Calculated properties

According to r2SCAN, NaBF₄ (#81) has a net magnetic moment μ of 0.00 μB per atom.

At the r²SCAN+rVV10 level, RbAg (#221) shows a net magnetic moment μ of 0.00 μB per atom.

At the r²SCAN+rVV10 level, KCrBr₃ (#2) shows a net magnetic moment μ of 0.00 μB per atom.

At the r2SCAN level, UPdAs (#194) (remark: the magnetic order is undecided) shows a net magnetic moment μ of 0.00 μB per atom.

At the r²SCAN+rVV10 level, CsZnBi (#194) shows a net magnetic moment μ of 0.00 μB per atom.

At the r²SCAN+rVV10 level, CdF₂ (#164) shows a net magnetic moment μ of 0.00 μB per atom.

According to r2SCAN, Cs2Zn3N2S (R-3m) has a net magnetic moment μ of 0.00 μB per atom.

At the PBE level, Rb₂Mn₆Se₇ (#12) shows a net magnetic moment μ of 0.00 μB per atom.

According to r2SCAN, Co5Be2B (I4/mmm) (remark: the magnetic order is undecided) has a net magnetic moment μ of 0.60 μB per atom.

At the PBE level, TmAu₃In₂ (#164) (remark: 4f moments left out) shows a net magnetic moment μ of 0.00 μB per atom.

According to r2SCAN, TcIrGa₄ (#22) has a net magnetic moment μ of 0.00 μB per atom.

At the r²SCAN+rVV10 level, WO₂Cl₂ (#62) shows a net magnetic moment μ of 0.00 μB per atom.

At the r²SCAN+U level, K₂MgCrF₆ (#139) (remark: the magnetic order is undecided) shows a net magnetic moment μ of 0.40 μB per atom.

According to r2SCAN, Eu4PdPt3 (Pm) has a net magnetic moment μ of 3.47 μB per atom.

At the r²SCAN+rVV10 level, Eu₃Si₂Se₆ (#12) shows a net magnetic moment μ of 1.91 μB per atom.

At the PBE level, V₃GaB₅ (#187) shows a net magnetic moment μ of 0.00 μB per atom.

At the r2SCAN level, perovskite LaLuO₃ shows a net magnetic moment μ of 0.00 μB per atom.

According to r2SCAN, TiMnAu (#129) has a net magnetic moment μ of 0.00 μB per atom.

According to r²SCAN+rVV10, AgCuHgI₄ (#82) has a net magnetic moment μ of 0.00 μB per atom.

At the r2SCAN level, BaZn(CO₃)₂ (#166) shows a net magnetic moment μ of 0.00 μB per atom.

At the PBE level, Lu₅Ni₁₃ (#166) shows a net magnetic moment μ of 0.06 μB per atom.

At the r2SCAN level, CaYIr₄Ge₄ (#123) shows a net magnetic moment μ of 0.00 μB per atom.

At the r2SCAN level, Li₃PO₄ (#62) shows a net magnetic moment μ of 0.00 μB per atom.

According to LDA, NaLiSi₂ (#15) has a net magnetic moment μ of 0.00 μB per atom.